Simulation summary

r2SCAN meta-GGA run on amorphous phase of In-Ga-Zn-O with 2:1:2 cation stoichiometry, O atom (neighbours Zn at 2.01 Å (which has 4 O), In at 2.13 Å (4 O), In at 2.17 Å (5 O), Zn at 2.24 Å (5 O); 3.65 Å from the defect) at an O vacancy (charge +1; the missing O was bonded to 3 In; nearest metals In at 2.1 Å, In at 2.2 Å, In at 2.6 Å, In at 3.3 Å and Zn at 3.5 Å) (remark: a learned potential made the glass; this form is never the stable one in HSE06) finished: net s spin on the atom (in its PAW sphere) = 0.004 electrons, net p spin on the atom (in its PAW sphere) = 0.051 electrons
LAK on r2SCAN geometries run on amorphous Ga2O3, Ga atom (neighbours O at 1.88, 1.91 and 1.97 Å; nearest metal Ga at 2.81 Å; 1.73 Å from the defect) with the most spin in its sphere at an O vacancy (charge +1; the missing O was bonded to 3 Ga; nearest metals Ga at 1.7 Å, Ga at 2.3 Å, Ga at 3.1 Å, Ga at 3.3 Å and Ga at 3.6 Å) (remark: a learned potential made the glass; this form is never the stable one in HSE06) finished: net s spin on the atom (in its PAW sphere) = 0.213 electrons, net p spin on the atom (in its PAW sphere) = 0.139 electrons, net d spin on the atom (in its PAW sphere) = -0.006 electrons
r2SCAN meta-GGA run on amorphous phase of In-Ga-Zn-O with 2:3:1 cation stoichiometry, In atom (neighbours O at 2.08, 2.09, 2.11, 2.16 and 2.17 Å; nearest metal Ga at 3.10 Å; 4.34 Å from the defect) at an O vacancy (charge +1; the missing O was bonded to 2 In and 1 Ga; nearest metals Ga at 1.8 Å, In at 2.5 Å, In at 2.5 Å, Zn at 2.9 Å and Ga at 3.0 Å) (remark: a learned potential made the glass; it may ionize in a larger cell; this form is never the stable one in HSE06) finished: net s spin on the atom (in its PAW sphere) = 0.004 electrons, net p spin on the atom (in its PAW sphere) = 0.001 electrons, net d spin on the atom (in its PAW sphere) = 0.000 electrons
r2SCAN meta-GGA run on low-density a-InGaZnO4 model with ρ = 4.75 g·cm⁻³, Zn atom (neighbours O at 1.98, 2.00, 2.02 and 2.02 Å; nearest metal Zn at 2.78 Å; 5.06 Å from the defect) at an O vacancy (charge +1; the missing O was bonded to 1 In, 1 Ga and 1 Zn; nearest metals In at 1.8 Å, Zn at 2.0 Å, Ga at 2.8 Å, In at 3.6 Å and Zn at 4.0 Å) (remark: a learned potential made the glass; this form is never the stable one in HSE06) finished: net s spin on the atom (in its PAW sphere) = 0.001 electrons, net p spin on the atom (in its PAW sphere) = 0.002 electrons, net d spin on the atom (in its PAW sphere) = 0.004 electrons